Calculated properties

The band of the bend of OH bonded to Si (the highest in wavenumber of 3 such; one mode per cell) at the reacting site before the step O-H* + SiH3(NiPr2) → O-SiH3* + HNiPr2 on amorphous SiO$_2$ with 4.1 OH/nm² (1.5 nm² supercell) was studied in DFT (PBEsol) (remark: not checked against measurements; one small patch, and a learned potential made the glass; rough, from few k-points), where its IR intensity per cell summed over both in-plane directions equals 210 km/mol. Within DFT (PBEsol), the band of the twist of GeH2 bonded to two Ge (one mode per cell) at the reacting site after the step Ge2H6(g) → Ge2H5* + H* (at the two atoms of one dimer (bare Ge and bare Ge)) on clean Si(001)-2×1 (2.4 nm² cell) (remark: not checked against measurements; the product may have lower forms) is found to have an out-of-plane IR intensity per cell of 0.8 km/mol. The band of the symmetric Hf-O stretch of O bonded to two Hf (one mode per cell) at the reacting site after the step HfCl3* → HfCl2* + Cl* (earlier: HfCl4 dissociates at its bond to Cl) on ($\bar{1}$11)-oriented monoclinic HfO$_2$ with a bare surface (1.3 nm² supercell) was studied in r2SCAN+rVV10 (remark: not checked against measurements; the product may have lower forms), where its out-of-plane IR intensity per cell equals 14 km/mol. The band of the rock of CH3 bonded to Al (the 2nd highest in wavenumber of 3 such; 4 modes per cell) at the reacting site after the step O-SiMe3* + Al2Me6 → O-Al2Me5* + SiMe4 (earlier: SiMe3(NMe2) binds at O-H and loses NMe2 as HNMe2) on hydroxylated α-Al2O3(0001), with 15.3 bridging OH per nm² (1.4 nm² cell) was studied in DFT (PBEsol) (remark: not checked against measurements; the product may have lower forms), where its out-of-plane IR intensity per cell equals 100 km/mol. The band of the C-C stretch of CH bonded to two C and Ru (mixed with the bend of CH bonded to two C and two Ru; the 4th highest in wavenumber of 4 such; one mode per cell) at the reacting site after the step RuCp2 → C10H9Ru* + H* (RuCp2 dissociates at a C-H bond of a ring) on Ru(0001) (clean) (1.0 nm² supercell) was studied in r2SCAN+rVV10 (remark: not checked against measurements; the product may have lower forms), where its out-of-plane IR intensity per cell equals 1.3 km/mol. Within r2SCAN+rVV10, the band of the antisymmetric Si-N stretch of NH2 bonded to two Si (one mode per cell) at the reacting site after the step N-MoCl4* + NH3 → N-MoCl3(NH2)* + HCl (earlier: MoCl5 binds at N-H and loses Cl as HCl; one surface proton had also moved) on β-Si$_3$N$_4$(0001) with surface densities of 6.0 nm⁻² for NH$_2$ and 6.0 nm⁻² for NH (1.5 nm² supercell) (remark: not checked against measurements; the product may have lower forms; less sure, as it couples to atoms that were held) is found to have an out-of-plane IR intensity per cell of 1.7 km/mol. Within rev-vdW-DF2, the band of the C-H stretch of CH bonded to two C and Mo (one mode per cell) at the reacting site after the step RuCp2 → Ru(C5H5)* + C5H5* on bare Mo(110) (1.1 nm² cell) (remark: not checked against measurements; the product may have lower forms) is found to have an out-of-plane IR intensity per cell of 0.1 km/mol. The band of the Ge-H stretch of GeH bonded to three Ge (one mode per cell) at the reacting site after the step PH3(g) → PH2* + H* (at the two atoms of one dimer (bare Ge and bare Ge)) on clean, 2×1-reconstructed (001) face of germanium (2.6 nm² supercell) was studied in DFT (PBEsol) (remark: not checked against measurements; the product may have lower forms), where its out-of-plane IR intensity per cell equals 17 km/mol. The band of the bend of OH bonded to two Zn (mixed with the bend of OH bonded to Ga; the higher in wavenumber of 2 such; one mode per cell) at the reacting site after the step O-H* + O-ZnEt* → (O)2Zn* + C2H6 (earlier: ZnEt2 binds at O-H and loses Et as C2H6) on amorphous InGaZnO4 with 6.9 OH per nm² (1.2 nm² cell) was studied in r2SCAN+rVV10 (remark: not checked against measurements; one small patch, and a learned potential made the glass; the product may have lower forms), where its out-of-plane IR intensity per cell equals 3.4 km/mol.